| Compound | Space group | Theory | Debye temperature derived from elastic moduli [K] |
|---|---|---|---|
| ordered ZnZr₀.₅Ti₀.₅N₂ | No. 10 | PET-MAD-S 1.6 (machine-learned potential) | 561.0 |
| Sc2In2YN5 | R-3m | PBEsol | 612.2 |
| PtFrCl₆ | No. 166 | r2SCAN | 91.12 |
| Sr3SSe2 | P-3m1 | HISS | 292.8 |
| AlCuNiPd | No. 119 | PBEsol | 410.8 |
| ordered Mg₀.₅Cd₀.₅SiP₂ | No. 82 | PET-OMat-S (machine-learned potential) | 408.6 |
| CdLiRbO₂ | No. 12 | PBEsol | 246.7 |
| KIBr₂ | No. 166 | PBEsol+D4 | 95.81 |
| W₃Nb | No. 123 | LDA | 371.6 |
| Ru₂NbTi | No. 123 | HSE12 | 478.6 |
| CsRbK2Cl4 | P2/m | PBEsol | 182.0 |
| Nb4Ir4Ga2BiSb | I-4 | PBEsol | 306.0 |
| BaSrCa2Bi2O | I4mm | vdW-DF3-opt2 | 228.1 |
| ZnK₂RbCsSb₂ | No. 160 | LDA | 103.5 |
| Ti3MoSi2 | Cmmm | PBEsol | 489.5 |
| CsHS3 | P21 | PBEsol | 143.8 |
| GaTi₂C | No. 166 | PBEsol | 592.3 |
| AgK₅O₂Po | No. 123 | PBEsol | 192.1 |
| CuNiRhTa | No. 119 | PBEsol | 376.6 |
| Zr₂La₂O₇ | No. 12 | PBEsol | 278.7 |
| SrCN₂ | No. 12 | PET-OMAD-S (machine-learned potential) | 278.5 |
| ordered GaAs₀.₈Sb₀.₂ | No. 44 | PET-OMAD-S (machine-learned potential) | 298.1 |
| InWO₄ | No. 12 | PBEsol | 463.3 |
| ordered Sr₀.₅Ca₀.₅PtGe₃ | No. 38 | r2SCAN | 251.9 |
| La2PtSe | P4/mmm | PBEsol | 199.2 |
| ordered Mg₀.₂Zn₀.₈Te₀.₈S₀.₂ | No. 82 | PBEsol | 229.9 |
| V₃CN₂ | No. 46 | PBEsol | 834.6 |
| LuCaS₂ | No. 123 | PBEsol | 378.6 |
| Zr4PdZn | Cmmm | HSE06 | 313.4 |
| TiSiC2 | P-4m2 | LDA | 597.2 |
| Sn₂Ru₃Si | No. 65 | HSE06 | 333.9 |
| Ba3Sc2ZrS7O2 | C2/m | MACE-MPA-0 (machine-learned potential) | 292.5 |